DFT results

silicon-I, pair made of a substitutional antimony impurity and a substitutional gold impurity, charge -1, spin 1/2, about Cs symmetry, nucleus: Au with 3 Si at 2.35 to 2.37 Å and 1 Sb at 2.64 Å, part of the defect and with the most spin; HSE06; Voronoi spin population of the atom 0.196 electrons; N_s↑ − N_s↓ in the atom's PAW sphere -0.003 electrons; PAW-sphere p spin population of the atom 0.088 electrons; d-orbital spin population in the atom's PAW sphere 0.046 electrons